DFT results

r2SCAN+U run on triclinic Fe5Ti3O12 [P1] finished: mean atomic volume = 10.4 Å3/atom
r²SCAN run on monoclinic SnRuTe [P21/c] finished: V_zz(Te) = 25.7 ×10²¹ V/m², asymmetry parameter η of the Te EFG tensor = 0.42